Task: estimate the rev-vdW-DF2 result for the band of the symmetric C-H stretch of CH3 bonded to C (one mode per cell) at the reacting site before the step O-H* + O-Ru(EtCp)* → (O)2Ru* + EtCpH (earlier: Ru(EtCp)(dmpd) binds at O-H and loses dmpd as Hdmpd; dmpd = 2,4-dimethylpentadienyl) on a-SiO₂ surface at a coverage of 4.1 OH/nm² (1.5 nm² cell) (remark: not checked against measurements; one small patch, and a learned potential made the glass).
Answer: surface-normal component of the infrared intensity per cell 6.3 km/mol

Task: estimate the DFT-PBEsol result for the band of the antisymmetric C-H stretch of CH3 bonded to C (4 modes per cell) at the reacting site after the step AlMe2(OiPr) → AlMe(OiPr)* + Me* on pristine Mo(110) (1.1 nm² cell) (remark: not checked against measurements; the product may have lower forms).
Answer: surface-normal component of the infrared intensity per cell 6.9 km/mol